First-principles data

When Ru-for-Al substitution at the Σ5 (310)[001] symmetric tilt grain boundary in RuAl of CsCl type (one antisite atom per 0.84 nm²) is calculated with DFT-PBEsol (remark: not checked against measurements), the segregation energy at the free surface minus that at the interface per antisite atom (both negative if bound), with the antisite atom in its as-cleaved surface site is 1.36 eV. When Sc substituting for Al at the coincidence interface of Al3Sc(111) with Si-terminated 3C-SiC(111) (single antisite per 1.16 nm², domain-matched 4:13 in surface cells, rotated 13.9°, residual strain of 4.1% and 4.1% in the SiC) is calculated with RPBE (remark: the same calculation in r2SCAN missed its lab check; an idealized interface, with no sites tried inside the SiC; the conductor would break within itself first; includes a transfer of charge that parted faces wouldn't have), the Rice–Wang ΔW_sep per antisite atom (SiC fracture surface, < 0 embrittling) is 0.56 eV. When Si substituting for W at the (103)[010] symmetric tilt grain boundary in C11b WSi2 (one antisite atom per 1.00 nm²) is calculated with DFT-PBEsol (remark: not checked against measurements), the Rice-Wang change in reversible work of separation per antisite atom (negative if embrittling), antisite atom at its energetically preferred site on either cleaved surface is -2.94 eV. We ran RPBE on Si-for-Mo substitution at the (112)[1-10] symmetric tilt grain boundary in MoSi2 with the C11b structure (one antisite atom per 0.82 nm²) (remark: not checked against measurements) and found that its Rice-Wang change in reversible work of separation per antisite atom (negative if embrittling), antisite atom at its energetically preferred site on either cleaved surface is -1.70 eV. We ran RPBE on Al substituting for Ni at the Σ5 (310)[001] symmetric tilt grain boundary in CsCl-type NiAl (one antisite atom per 0.78 nm²) (remark: not checked against measurements) and found that its Rice-Wang change in reversible work of separation per antisite atom (negative if embrittling), antisite atom at its energetically preferred site on either cleaved surface is -0.95 eV. When Ni_Si at the (110) twin boundary of MnP-type NiSi (one antisite atom per 0.68 nm²) is calculated with RPBE (remark: not checked against measurements; the fracture surfaces are metastable), the segregation energy at the free surface minus that at the interface per antisite atom (both negative if bound), with the antisite atom in its as-cleaved surface site is 0.30 eV. When Ti substituting for Si at the coincidence interface of C54 TiSi2(001) with two sheets of graphene (one antisite atom per 0.59 nm², matched at 1:4 surface cells, rotated by 0.1°, graphene strained by -2.8% and -3.4%, with a the shortest axis and c the longest) is calculated with r2SCAN+rVV10 (remark: the same calculation in r2SCAN missed its lab check; an idealized interface, with no sites tried inside the graphene), the Rice–Wang ΔW_sep per antisite atom (TiSi2 fracture surface, < 0 embrittling) is -0.13 eV and the ΔW_sep per area (antisite on the TiSi2 fracture surface) is -0.04 J/m^2. We ran r2SCAN+rVV10 on Al substituting for Sc at the coincidence interface of Al3Sc(111) with two sheets of graphene (one antisite atom every 0.87 nm², supercell of 3:16 surface cells, 30° in-plane rotation, 1.8% and 1.8% strain on the graphene side) (remark: the same calculation in r2SCAN missed its lab check; an idealized interface, with no sites tried inside the graphene) and found that its Rice–Wang ΔW_sep per antisite atom (Al3Sc fracture surface, < 0 embrittling) is 0.02 eV and its ΔW_sep per area (antisite on the Al3Sc fracture surface) is 0.00 J/m^2.